Simulation summary

compound  case  theory  remark  initial-state contribution to the O 1s binding energy shift from the average over O atoms in the defect-free film [eV]  O 1s binding energy shift in the initial-state approximation, relative to the same atom without the defect [eV]
amorphous InGaZnO4 of low density (5.24 g/cm³)  O atom (bonded to 4 In; 2.92 Å from the defect) at an O vacancy (charge +2; the missing O was bonded to 2 In and 1 Ga; nearest metals In at 2.4 Å, Ga at 2.5 Å, In at 2.6 Å, Ga at 3.2 Å and In at 3.4 Å)  r2SCAN  not checked against measurements; a learned potential made the glass; without the cell's charged background, about 0.2 eV higher per unit of positive charge; with the core hole its sign may differ  0.29  0.28